* tetragonal TiVGe in I4/mmm, no. 139: DFT (LDA) mean density of states in a window of roughly ±0.4 eV centred on EF 0.663 states/eV per atom
* monoclinic ZrTi3Nb3 (100) surface in P2_1/m, no. 11, d_slab = 13.3 Å: MACE-MPA-0 (machine-learned potential) surface energy per unit area 1.94 J m⁻²
* monoclinic ordered In2SSe1.5Te0.5 in Pm, no. 6, two-dimensional crystal, 2 layers thick: PBEsol+D3 (remark: doubtful) E_vac − EF 5.70 eV
* EuPd3 in Pm-3m, (111) surface, 4.7 Å film: PET-OMat-S (machine-learned potential) surface energy per unit area 0.88 J m⁻²